Formula & Symmetry & System & Theory & E$_{surf}$ [J/m^2] \\
\hline
orthorhombic Al$_{3}$Ca & #63 & (112)-oriented surface & r²SCAN & 0.75 \\
orthorhombic Rh$_{2}$Ni & #71 & (001)-oriented surface & r²SCAN & 2.35 \\